{"compound": "C dangling bond (backed by three C, a C on a Si site of the top layer) with added F near the interface of SiO2 on the polar faces of 4H-SiC (model 4)", "system": "1.1 Å into the 4H-SiC from interface 1, the Si face, (0001), of 4H-SiC against SiO2", "method": "HSE06", "remark": "one site in one model; shallow levels aren't counted; a lower structure may be missing", "charge state of lowest formation energy for E_F from E_v to E_c of 4H-SiC [e]": 0.00}